ωB97M-V//ωB97X-D3(BJ) (ωB97X-V for some structures) predicts that the product complex for the gas-phase ligand-exchange reaction WHCl$_{4}$ + AlH$_{3}$ → WH$_{2}$Cl$_{3}$ + AlH$_{2}$Cl (S = 1/2) (remark: not checked against measurements; strong spin-orbit coupling is left out) has an enthalpy at 298 K relative to the separated reactants of -234.5 kJ/mol.